crystal & symmetry & system & method & substitution energy E$_{sub}$ [eV] \\
\hline
Ga2Al5As7 & P1 & Zn substituting for Ga, 1 in 4 & PET-OMat-S (machine-learned potential) & 0.56 \\
GeTiO$_{3}$ & - & bismuth substitutional on germanium in a sheet, 1 out of 6 & MACE-MPA-0 (machine-learned potential) & 1.09 \\